Simulation summary

cerium chromium fluoride (CeCrF₆) (space group R3̄) by r2SCAN+U -> formation energy from the elements -3.68 eV per atom